At the transition-state theory on r²SCAN+rVV10 level, HfCl4 adsorbed on a full inhibitor layer of acetic acid (bound by AcOH + OH* → C2H3O2* + H2O; 4.1 per nm²), less one molecule per cell, on a-TiO2 (4.1 OH/nm²) (1.46 nm² periodic slab, gas held at 10 Pa) (remark: not checked against measurements; one patch of a glass that a learned potential made; with estimated vibrations) shows a log10 of the equilibrium fractional coverage of the molecular (non-dissociated) precursor state at 250 °C, ignoring its reactions of -1.7.

At the ωB97M-V//r²SCAN+rVV10 level, the etch step HCl(g) → Cl (on 1 Hf) + H (on 1 O) (HCl splitting its H-Cl bond, starting over Hf and O) on clean m-HfO2(-111) (1.31 nm^2 surface supercell) (remark: not checked against measurements) shows a ΔE_rxn (separated reactants → product) of -2.22 eV.

At the ωB97M-V//ωB97X-D3(BJ) level, gaseous CoCp(CO)(NH3) (name: ammine(carbonyl)(cyclopentadienyl)cobalt) (remark: a ground state's spin is unsure) shows a multiplicity of the most stable spin state of 3.

According to HSE06-D3(BJ)//r²SCAN+rVV10, the etch step (*N)2(*NH)Si(NH2) + HF(g) → (*N)2(*NH)SiF + NH3(g) (HF replacing NH2) on a-Si3N4 (NH2 areal density = 4.3 nm⁻², NH areal density = 4.3 nm⁻²) (Si site, reactant r(Si-N) = 1.71, 1.71, 1.81, 1.85 Å, rupture of the 1.71 Å bond, A_cell = 1.16 nm²) (remark: not checked against measurements; its edge-sharing tetrahedra may be unusually reactive; one patch of a glass that a learned potential made; one site of one small amorphous model; other bonds change too; the surface is metastable, as it has a lower form) has an energy of the separated products relative to the separated reactants of -0.75 eV, a ΔE_rxn from isolated reactants to adsorbed products (before desorption) of -1.35 eV and a desorption energy of the gas-phase product of 0.60 eV.